Crystal  Symmetry  Theory  Result  observed
gamma′-divanadium pentoxide  Pnma  r2SCAN+rVV10  density 3.29 g/cm³; energy above competing phases 28 meV/atom; cohesive energy 5.92 eV/atom  V2O5 (Pmmn): cohesive energy = 5.6292 eV per atom (0 K); V2O5 (orthorhombic, Pmmn): density = 3.36 g/cm³
orthorhombic Ca5Zr3F22  P2_12_12  r2SCAN  density 4.06 g/cm³; energy above competing phases -23 meV/atom; cohesive energy 5.74 eV/atom  -
monoclinic NaAlS2  Cc  r2SCAN+rVV10  density 2.25 g/cm³; energy above competing phases -51 meV/atom; cohesive energy 4.18 eV/atom  -
tetragonal KLiS  P4/nmm  r2SCAN  density 2.01 g/cm³; energy above competing phases -41 meV/atom; cohesive energy 3.22 eV/atom  -
monoclinic TlSnF3  Cc  rev-vdW-DF2  density 6.33 g/cm³; energy above competing phases 9 meV/atom  -
trigonal Sc2InTi2N3  P3m1  PBEsol  density 5.64 g/cm³; states at Fermi level 0.54 per eV per atom  -
orthorhombic ScCoSi  Pnma  r2SCAN  density 5.07 g/cm³; energy above competing phases -57 meV/atom; cohesive energy 5.26 eV/atom; states at Fermi level 0.42 per eV per atom  -
rhombohedral Ta3Sb2  R-3m  r2SCAN  density 12.35 g/cm³; energy above competing phases 108 meV/atom; cohesive energy 5.88 eV/atom; states at Fermi level 0.56 per eV per atom  -
monoclinic Ca4SmO(BO3)3 (calcium samarium oxyborate)  Cm  r2SCAN  density 3.69 g/cm³; energy above competing phases -3 meV/atom  -
monoclinic Cd2ZnBr6  Cm  r2SCAN+rVV10  density 5.02 g/cm³; cohesive energy 2.46 eV/atom  -
orthorhombic Ac2SnTe4Se3  Amm2  r2SCAN+rVV10  density 7.08 g/cm³; energy above competing phases 47 meV/atom; cohesive energy 4.15 eV/atom; states at Fermi level 0.18 per eV per atom  -
BaSrBiSb2  Imm2  r2SCAN+rVV10  density 6.44 g/cm³; energy above competing phases 15 meV/atom; cohesive energy 3.43 eV/atom; states at Fermi level 0.41 per eV per atom  -
hexagonal NbReSi  P-62m  r2SCAN  density 11.45 g/cm³; energy above competing phases 9 meV/atom; cohesive energy 6.78 eV/atom; states at Fermi level 0.70 per eV per atom  -
Ru3Rh3Ge8  C2  LDA  density 9.30 g/cm³; states at Fermi level 0.42 per eV per atom  -
tetradymite-type Sb2Te2Se  R-3m  vdW-DF3-opt2  density 6.25 g/cm³; states at Fermi level 0.002 per eV per atom  -
monoclinic Sr(SCN)2 (strontium thiocyanate)  C2/m  r2SCAN  density 2.41 g/cm³; energy above competing phases 185 meV/atom; cohesive energy 5.17 eV/atom  -
tetragonal CaSn  P4/mmm  PBEsol  density 4.93 g/cm³; states at Fermi level 0.35 per eV per atom  -
triclinic TaWO5(OH)  P1  r2SCAN+rVV10  density 7.39 g/cm³; energy above competing phases 21 meV/atom; cohesive energy 6.43 eV/atom  -
maslovite (BiPtTe)  -  r2SCAN+rVV10  density 11.80 g/cm³; energy above competing phases -14 meV/atom; cohesive energy 4.09 eV/atom; states at Fermi level 0.46 per eV per atom  BiPtTe (maslovite, Pa-3): density = 11.81 g/cm³
KHgSbSe3  P213  r2SCAN+rVV10  density 4.69 g/cm³; energy above competing phases 47 meV/atom; cohesive energy 2.67 eV/atom  -
orthorhombic Nb5N7  Immm  PBEsol  density 6.74 g/cm³; states at Fermi level 0.29 per eV per atom  -
trigonal Mg3Hf2Zr  P-3m1  PBEsol  density 6.51 g/cm³; states at Fermi level 0.62 per eV per atom  -
rhombohedral AlSiCN  R3m  r2SCAN+D4  density 3.26 g/cm³  -
La2O2Te  I4/mmm  r2SCAN  density 6.47 g/cm³; energy above competing phases -220 meV/atom; cohesive energy 6.46 eV/atom  -